Simulation summary

Formula & System & Functional & Remark & Average adsorption energy per adsorbate at a coverage of 0.9 nm⁻² (negative if bound) [eV] & Average adsorption energy per adsorbate at a coverage of 3.6 nm⁻² (negative if bound) [eV] \\
\hline
NO-covered Mo(321) & surface cell area 1.11 nm² & rev-vdW-DF2 & at best metastable in rev-vdW-DF2 & -3.62 & -3.72 \\